Crystal & Symmetry & Case & Theory & V/N [Å³ per atom] \\
\hline
InGaWO$_{6}$ & P$\bar{3}$1c & uniaxial strain ∥ [0001]: -1% & PBEsol & 11.4 \\
Ta8CP3 & P422 & - & GAM & 14.2 \\
Zr$_{2}$Ti$_{2}$CN$_{3}$ & R3m & uniaxial strain ∥ [0001]: +2.4% & CHGNet 0.3.0 (machine-learned potential) & 11.2 \\
Ga$_{7}$AlP$_{2}$Sb$_{6}$ & R3m & - & PET-MAD-S 1.6 (machine-learned potential) & 26.7 \\
Sc4GeTe3 & Pm-3m & - & LDA & 22.6 \\
ordered Ta$_{1.5}$Nb$_{0.5}$O$_{5}$ & Cm & biaxial ε$_{∥}$ = -1.6%, (001) plane & PET-OMat-S+D3(BJ) (machine-learned potential) & 13.8 \\
La$_{2}$CI$_{2}$ & P$\bar{3}$m1 & - & rev-vdW-DF2 & 31.3 \\
ZrSnO$_{4}$ & P$\bar{4}$2$_{1}$m & - & r²SCAN & 12.5 \\
Pb$_{5}$Ge$_{3}$O$_{8}$ & Cm & - & r²SCAN & 17.9 \\
SrAuO2 & C2/m & -1.5% uniaxial strain along [010] & PET-OMAD-S (machine-learned potential) & 15.3 \\
Cr2Mo5 & C2/m & - & HSE06 & 14.3 \\
RbBaRhF$_{6}$ & F$\bar{4}$3m & - & WC & 15.5 \\
Ta$_{4}$TiCrFe$_{2}$ & P4/mmm & - & PBEsol & 14.6 \\
RbTlZn2P2 & P-3m1 & - & MS-B86bl & 25.4 \\
niobium diphosphide & C2/m & biaxial ε$_{∥}$ = +3%, (001) plane & r²SCAN+D3(BJ)-ATM & 16.5 \\
MgYAg$_{2}$ & P4/mmm & - & PET-OMat-S (machine-learned potential) & 21.5 \\